Compound  Space group  System  Method  Remark  Result
ZrSe  #63  -  vdW-DF-cx  -  electronic density of states near the Fermi level (within about 0.4 eV) 0.381 states/eV per atom
ZnSrSb2  #62  (0 1 0) slab, 10.9 Å film  r²SCAN  -  E_surf 0.66 J/m^2
HfZrTi2N4  P4mm  (110) surface, 4.4 Å film  DFT-LDA  -  WF 2.46 eV
ordered CdSe0.6Te0.4  #160  (0 1 0) slab, 6.6 Å film  GGA-PBEsol  -  E_surf 0.31 J/m^2
YO2  #12  (0 1 0) slab, 5.6 Å film  GGA-PBEsol  -  electron affinity χ 1.40 eV
InCu2Mg  #194  V_Cu^0, 32-atom cell  GGA-PBEsol  -  electronic density of states near the Fermi level (within about 0.4 eV) 0.316 states/eV per atom
La3PdZn  C2/m  (100) surface, 8.2 Å film  SevenNet-l3i5 (machine-learned potential)  -  E_surf 0.40 J/m^2
LaY4Cu5  P4/mmm  Lu substituting for Y (site 2 of 2), 1 in 16  optPBE-vdW  doubtful: it includes the strain energy of another functional's geometry  energy of substitution 0.01 eV